| formula | symmetry | theory | result |
|---|---|---|---|
| TaPdPt4 | C2/m | r²SCAN | electrons per atom (filled shells, Ta 5d) 3.7; band centre from the Fermi level (filled shells, Ta 5d) -3.80 eV; electrons per atom (filled shells, Pd 4d) 9.2; band centre from the Fermi level (filled shells, Pd 4d) -3.35 eV; electrons per atom (filled shells, Pt 5d) 8.9; band centre from the Fermi level (filled shells, Pt 5d) -3.57 eV |
| Ir1 Mg2 O8 Pu1 | Cmmm | r²SCAN | hole mass (along c) 1.6 m_e; hole mass (along a) 2.9 m_e; hole mass (along b) 10 m_e |